{"formula": "MgLiCuZn", "sg": "F-43m", "xc": "SCAN", "density of states within about 0.2 eV of the Fermi level [states/eV per atom]": 0.291, "mean Fermi velocity [10⁵ m/s]": 11.45}
{"formula": "TiPS", "sg": "#129", "xc": "SG4", "density of states within about 0.2 eV of the Fermi level [states/eV per atom]": 0.492}
{"formula": "Sc₂MoAl₂Ga", "sg": "#12", "case": "under +3.6% shear between [010] and [100]", "xc": "r2SCAN meta-GGA", "density of states within about 0.2 eV of the Fermi level [states/eV per atom]": 0.704, "energy relative to the unstrained cell [meV/atom]": 6.122, "shear stress [GPa]": 3.065}
{"formula": "Pt₂PdGe", "sg": "#69", "case": "with the lattice vectors of Pt₂NiGe", "xc": "optB88-vdW", "remark": "doubtful: the average over energy may be far from the value at the Fermi level itself, and can even change the other way", "density of states within about 0.2 eV of the Fermi level [states/eV per atom]": 0.233}
{"formula": "W₄GaGe", "sg": "#123", "xc": "HSE06 hybrid DFT", "density of states within about 0.2 eV of the Fermi level [states/eV per atom]": 0.632}
{"formula": "ScRuNiIn", "sg": "#216", "xc": "HSE06 hybrid DFT", "density of states within about 0.2 eV of the Fermi level [states/eV per atom]": 0.238, "mean Fermi velocity [10⁵ m/s]": 4.475, "shear modulus (Hill average) [GPa]": 74.35, "Young's modulus (Hill average) [GPa]": 191.7, "elastic constant C11 [GPa]": 228.1, "elastic constant C12 [GPa]": 113.1}
{"formula": "SrIrGe₂", "sg": "#166", "case": "with the lattice vectors of SrNiGe₂", "xc": "WC", "density of states within about 0.2 eV of the Fermi level [states/eV per atom]": 0.472, "mean Fermi velocity [10⁵ m/s]": 4.770}
{"formula": "CmNi₂", "sg": "#227", "xc": "optB86b-vdW", "remark": "not the ground state", "density of states within about 0.2 eV of the Fermi level [states/eV per atom]": 0.416, "spin polarisation near the Fermi level [%]": -11.28, "largest spin moment on one atom [μB]": 6.567}
{"formula": "ordered Si₀.₅Ge₀.₂₅Sn₀.₂₅", "sg": "#156", "case": "under biaxial strain of -3% in the (101̄0) plane", "xc": "WC", "density of states within about 0.2 eV of the Fermi level [states/eV per atom]": 0.164, "mean Fermi velocity [10⁵ m/s]": 4.523}
{"formula": "NiAu4Cd", "sg": "P4/mmm", "xc": "r²SCAN+rVV10", "density of states within about 0.2 eV of the Fermi level [states/eV per atom]": 0.430}
{"formula": "V₅Cu", "sg": "#65", "xc": "DFT (PBEsol)", "density of states within about 0.2 eV of the Fermi level [states/eV per atom]": 1.211, "shear modulus (Hill average) [GPa]": 56.10, "Young's modulus (Hill average) [GPa]": 153.4, "Drude plasma energy (mean over directions) [eV]": 4.606, "resistivity times mean free path, ρλ (mean over directions) [10⁻¹⁶ Ω m²]": 7.423, "Poisson's ratio (Hill average)": 0.367}
{"formula": "Zn₄SSe₂Te", "sg": "#123", "xc": "DFT (PBEsol)", "density of states within about 0.2 eV of the Fermi level [states/eV per atom]": 0.283}
{"formula": "HfPtZn", "sg": "#63", "xc": "DFT (PBEsol)", "density of states within about 0.2 eV of the Fermi level [states/eV per atom]": 0.429, "shear modulus (Hill average) [GPa]": 58.13, "Young's modulus (Hill average) [GPa]": 156.9, "Drude plasma energy (mean over directions) [eV]": 4.233, "resistivity times mean free path, ρλ (mean over directions) [10⁻¹⁶ Ω m²]": 15.04, "Poisson's ratio (Hill average)": 0.350}
{"formula": "TaWCN", "sg": "#25", "xc": "r²SCAN-L", "density of states within about 0.2 eV of the Fermi level [states/eV per atom]": 0.072}
{"formula": "ReRuRhGe", "sg": "#216", "xc": "HSE06 hybrid DFT", "density of states within about 0.2 eV of the Fermi level [states/eV per atom]": 1.361, "mean Fermi velocity [10⁵ m/s]": 2.337}
{"formula": "LaScP", "sg": "#139", "xc": "r²SCAN-L", "remark": "doubtful: the cell isn't fully relaxed", "density of states within about 0.2 eV of the Fermi level [states/eV per atom]": 1.239}
{"formula": "MgPd3Pt2", "sg": "P-3m1", "case": "on the lattice of MgPd3Ag2", "xc": "PBEsol+SOC", "density of states within about 0.2 eV of the Fermi level [states/eV per atom]": 0.978}
{"formula": "NiLuZn", "sg": "#189", "xc": "HSE06 hybrid DFT", "density of states within about 0.2 eV of the Fermi level [states/eV per atom]": 0.607}
{"formula": "SrCaBr2", "sg": "R-3m", "case": "+1.5% uniaxial strain along [1-100]", "xc": "optB86b-vdW", "density of states within about 0.2 eV of the Fermi level [states/eV per atom]": 0.612, "mean Fermi velocity [10⁵ m/s]": 3.295}
{"formula": "Zr₂ZnN", "sg": "#166", "xc": "LDA (VWN)", "density of states within about 0.2 eV of the Fermi level [states/eV per atom]": 0.602, "mean Fermi velocity [10⁵ m/s]": 3.287}
{"formula": "MnP-type nickel monosilicide", "sg": "#62", "case": "uniaxial strain ε = -1% along [001]", "xc": "BEEF-vdW", "density of states within about 0.2 eV of the Fermi level [states/eV per atom]": 0.285, "energy relative to the unstrained cell [meV/atom]": 0.380, "uniaxial stress, positive in tension [GPa]": -1.081}
{"formula": "CsVAs2", "sg": "Fd-3m", "xc": "DFT-LDA", "density of states within about 0.2 eV of the Fermi level [states/eV per atom]": 0.558}
{"formula": "ordered Mo₀.₆₂₅W₀.₃₇₅", "sg": "#65", "xc": "HSE06 hybrid DFT", "density of states within about 0.2 eV of the Fermi level [states/eV per atom]": 0.410}
{"formula": "Y₂Ru₂Zn", "sg": "#71", "case": "under +3.6% shear between [010] and [100]", "xc": "r²SCAN+rVV10", "density of states within about 0.2 eV of the Fermi level [states/eV per atom]": 0.801, "energy relative to the unstrained cell [meV/atom]": 3.528, "shear stress [GPa]": 1.636}